Computed values

In<sub>2</sub>GaAlSb<sub>4</sub> in P-4m2, #115 by SevenNet-l3i5 (machine-learned potential) → Hill shear modulus 14.78 GPa, E<sub>VRH</sub> 38.97 GPa, C11 60.12 GPa, C12 21.03 GPa, C13 27.60 GPa, C33 49.13 GPa
Ni<sub>2</sub>TeO<sub>6</sub> in P4<sub>2</sub>/mnm, #136 by MACE-MPA-0 (machine-learned potential) → Hill shear modulus 65.14 GPa, E<sub>VRH</sub> 166.9 GPa, C11 168.1 GPa, C12 88.18 GPa, C13 95.35 GPa, C33 283.5 GPa
GaAl<sub>2</sub>As<sub>2</sub>Sb in P3m1, #156 by GGA-PBEsol → Hill shear modulus 34.78 GPa, E<sub>VRH</sub> 88.03 GPa, C11 113.3 GPa, C12 38.82 GPa, C13 32.92 GPa, C33 127.4 GPa
α-AgGaO2 in R-3m by PET-MAD-S 1.6 (machine-learned potential) → Hill shear modulus 46.74 GPa, E<sub>VRH</sub> 127.0 GPa, C11 247.2 GPa, C12 89.77 GPa, C13 73.85 GPa, C33 407.4 GPa